amorphous 22.7In$_2$O$_3$·41.7SnO$_2$·35.6ZnO | r2SCAN+rVV10 (remark: a learned potential made the glass) | glass-limit thermal conductivity at 300 K from Cahill's formula 0.93 W m-1 K-1 | Cahill-Pohl minimum thermal conductivity at high temperature 1.0 W m-1 K-1 | longitudinal elastic wave speed 5.04 km s⁻¹ | transverse sound velocity v$_t$ 2.57 km s⁻¹
amorphous Si oxynitride with 16% N | r2SCAN+rVV10 (remark: a learned potential made the glass; the cells have voids) | glass-limit thermal conductivity at 300 K from Cahill's formula 1.2 W m-1 K-1 | Cahill-Pohl minimum thermal conductivity at high temperature 1.4 W m-1 K-1 | longitudinal elastic wave speed 6.77 km s⁻¹ | transverse sound velocity v$_t$ 4.01 km s⁻¹
amorphous C60B30H10 at 1.807 g/cm³ | r2SCAN+rVV10 (remark: a learned potential made the glass) | glass-limit thermal conductivity at 300 K from Cahill's formula 1.7 W m-1 K-1 | Cahill-Pohl minimum thermal conductivity at high temperature 2.7 W m-1 K-1 | longitudinal elastic wave speed 10.1 km s⁻¹ | transverse sound velocity v$_t$ 5.77 km s⁻¹
amorphous Y83Si17 oxynitride with 43% N | r2SCAN+rVV10 (remark: a learned potential made the glass) | glass-limit thermal conductivity at 300 K from Cahill's formula 0.98 W m-1 K-1 | Cahill-Pohl minimum thermal conductivity at high temperature 1.1 W m-1 K-1 | longitudinal elastic wave speed 5.89 km s⁻¹ | transverse sound velocity v$_t$ 3.06 km s⁻¹
amorphous Sn$_{13}$Ge$_{18}$Sb$_6$Se$_{63}$ | r2SCAN+rVV10 (remark: a learned potential made the glass; its conductivities tend to be high) | glass-limit thermal conductivity at 300 K from Cahill's formula 0.28 W m-1 K-1 | Cahill-Pohl minimum thermal conductivity at high temperature 0.28 W m-1 K-1 | longitudinal elastic wave speed 2.31 km s⁻¹ | transverse sound velocity v$_t$ 1.27 km s⁻¹
amorphous Sb$_{30}$Te$_{24}$Se$_{46}$ | r2SCAN+rVV10 (remark: a learned potential made the glass; its conductivities tend to be high) | glass-limit thermal conductivity at 300 K from Cahill's formula 0.25 W m-1 K-1 | Cahill-Pohl minimum thermal conductivity at high temperature 0.25 W m-1 K-1 | longitudinal elastic wave speed 2.22 km s⁻¹ | transverse sound velocity v$_t$ 1.19 km s⁻¹
amorphous Al$_{0.39}$Si$_{0.31}$Hf$_{0.21}$Zr$_{0.09}$O$_{0.829}$N$_{0.651}$ | r2SCAN+rVV10 (remark: a learned potential made the glass) | glass-limit thermal conductivity at 300 K from Cahill's formula 1.2 W m-1 K-1 | Cahill-Pohl minimum thermal conductivity at high temperature 1.5 W m-1 K-1 | longitudinal elastic wave speed 6.55 km s⁻¹ | transverse sound velocity v$_t$ 3.61 km s⁻¹
amorphous In$_8$Ge$_{20}$Se$_{72}$ | r2SCAN+rVV10 (remark: a learned potential made the glass; its conductivities tend to be high) | glass-limit thermal conductivity at 300 K from Cahill's formula 0.27 W m-1 K-1 | Cahill-Pohl minimum thermal conductivity at high temperature 0.27 W m-1 K-1 | longitudinal elastic wave speed 2.26 km s⁻¹ | transverse sound velocity v$_t$ 1.23 km s⁻¹
amorphous Ge$_9$As$_5$Sb$_5$Se$_{81}$ | r2SCAN+rVV10 (remark: a learned potential made the glass; its conductivities tend to be high) | glass-limit thermal conductivity at 300 K from Cahill's formula 0.24 W m-1 K-1 | Cahill-Pohl minimum thermal conductivity at high temperature 0.25 W m-1 K-1 | longitudinal elastic wave speed 2.09 km s⁻¹ | transverse sound velocity v$_t$ 1.11 km s⁻¹
amorphous 59.5ZnO·32.4SnO$_2$·8.1In$_2$O$_3$ | r2SCAN+rVV10 (remark: a learned potential made the glass) | glass-limit thermal conductivity at 300 K from Cahill's formula 0.92 W m-1 K-1 | Cahill-Pohl minimum thermal conductivity at high temperature 1.0 W m-1 K-1 | longitudinal elastic wave speed 5.03 km s⁻¹ | transverse sound velocity v$_t$ 2.52 km s⁻¹
amorphous 78ZnO-22Ga$_2$O$_3$ (mol%) | r2SCAN+rVV10 (remark: a learned potential made the glass) | glass-limit thermal conductivity at 300 K from Cahill's formula 0.98 W m-1 K-1 | Cahill-Pohl minimum thermal conductivity at high temperature 1.1 W m-1 K-1 | longitudinal elastic wave speed 5.21 km s⁻¹ | transverse sound velocity v$_t$ 2.61 km s⁻¹
amorphous 87.2HfO$_2$·10.3SiO$_2$·2.6Al$_2$O$_3$ | r2SCAN+rVV10 (remark: a learned potential made the glass) | glass-limit thermal conductivity at 300 K from Cahill's formula 0.95 W m-1 K-1 | Cahill-Pohl minimum thermal conductivity at high temperature 1.1 W m-1 K-1 | longitudinal elastic wave speed 4.88 km s⁻¹ | transverse sound velocity v$_t$ 2.60 km s⁻¹